Calculated properties

Crystal & Case & Theory & Remark & Potential energy gain after 1.2 fs [eV] & Potential energy gain after 7.1 fs [eV] & Potential energy gain after 13 fs [eV] & Potential energy gain after 20.4 fs [eV] & Potential energy gain after 29.5 fs [eV] & Potential energy gain after 41.2 fs [eV] \\
\hline
reconstructed amorphous Al$_2$O$_3$ with F & one impact of a neutral 25 eV Ar atom, incident along the surface normal, aim point 0.1 Å from the topmost Al, trajectory 0.84 Å from F (1.3 Å above the top) and 0.10 Å from a top Al, T = 0 K, depth measured down from the topmost host atom (negative above) & r²SCAN molecular dynamics & one trajectory, not a mean; a learned potential made the glass & -0.02 & 0.12 & 1.56 & 6.69 & 2.93 & 8.17 \\